- (100) rutile hafnium oxide surface, d<sub>slab</sub> = 12.1 Å: HSE06@PBE calculated E<sub>g</sub> (direct) 5.887 eV; vs experiment: bulk HfO2 (phase not stated): smallest direct gap = 5.9 eV
- Mn<sub>3</sub>Pt [P6<sub>3</sub>/mmc, hexagonal]: DFT (PBE) (remark: doubtful: it includes the strain energy of another functional's geometry) formation energy from the elements -0.2 eV per atom
- (11-20) Cd<sub>2</sub>HgS<sub>2</sub>Se surface [P3m1, trigonal], d<sub>slab</sub> = 6.4 Å: DFT (PBE) ionisation energy 5.7 eV
- (100) AgIn surface [C2/m, monoclinic], d<sub>slab</sub> = 9.8 Å: DFT (PBE) ⟨d<sub>NN</sub>⟩ 2.964 angstrom, slab thickness d between the centres of the outermost atoms 7.892 angstrom, shortest interatomic contact 2.922 angstrom
- CoMg<sub>3</sub>O<sub>8</sub>Si<sub>2</sub> [Pmc2<sub>1</sub>, orthorhombic]: DFT (PBEsol) density 3.631 g/cm3, ⟨d<sub>NN</sub>⟩ 1.762 angstrom, unit-cell parameter a 5.987 angstrom, b lattice parameter 4.761 angstrom, lattice parameter c 10.14 angstrom, average distance d<sub>avg</sub> from Co to the 6 nearest atoms 2.126 angstrom
- (010) CdHgS<sub>4</sub>Zn<sub>2</sub> surface [Cm, monoclinic], d<sub>slab</sub> = 5.9 Å: HSE06@PBE calculated band-gap energy 3.0 eV
- Rb2S3 [Cmc21], (100) surface, 3.8 Å film: HSE06@PBE conduction band minimum below the vacuum level 2.6 eV
- W [Im-3m], (110) surface, 13.4 Å film: DFT (PBE) (remark: doubtful: it includes the strain energy of another functional's geometry) surface energy γ 3.2 J/m²; vs experiment: W (Im-3m): mean surface energy = 2.9 J/m²
- H<sub>4</sub>K<sub>2</sub>Mg [I4/mmm, tetragonal], substitutional O on the H site (2-fold site), biaxial ε<sub>∥</sub> = +3.6% on (001), 2.78% O: DFT-LDA (remark: doubtful: the moment doesn't fit the electron count, so bands are partly filled on this k-mesh) total spin magnetic moment of the cell 0.654 μ_B, largest atomic spin magnetic moment 0.082 μ_B
- (010) ordered Sn<sub>0.5</sub>Ge<sub>0.5</sub>S surface [Cm, monoclinic], d<sub>slab</sub> = 7.8 Å: HSE06@PBE conduction band minimum below the vacuum level 3.6 eV
- (010) gold(III) sulfide surface [Fdd2, orthorhombic], d<sub>slab</sub> = 10.8 Å: MACE-MPA-0 (machine-learned potential) surface energy γ 0.4 J/m²
- molybdenum trifluoride [R-3c, rhombohedral], substitutional Mn on the Mo site, site fraction 1/8: DFT (PBEsol) total spin magnetic moment of the cell 3 μ_B